First-principles data

crystal, symmetry, case, method, result
AlIn2P2As, "P3m1, no. 156", -3% (0001) biaxial strain, r²SCAN, "frequency of the lowest Γ-point optical mode (negative values denote imaginary frequencies) 49.74 cm-1; isotropic average of the lattice thermal conductivity tensor at 300 K 36.37 W m-1 K-1; lattice thermal conductivity perpendicular to the c axis at 300 K 38.56 W m-1 K-1; c-axis κ_lat at 300 K 31.98 W m-1 K-1; isotopically pure lattice thermal conductivity κ_pure at 300 K, averaged over x, y and z 36.47 W m-1 K-1"
AlGa4In2P7, "Imm2, no. 44", -, r²SCAN, frequency of the lowest Γ-point optical mode (negative values denote imaginary frequencies) 53.36 cm-1; mean electronic dielectric constant ε_∞ 9.175; n_∞ (orientational average) 3.029
chalcopyrite CuBSe2, "I-42d, no. 122", -3% (100) biaxial strain, PBEsol, frequency of the lowest Γ-point optical mode (negative values denote imaginary frequencies) 62.32 cm-1
MgBaAsCl, "P4/nmm, no. 129", -, HSE06, frequency of the lowest Γ-point optical mode (negative values denote imaginary frequencies) 48.64 cm-1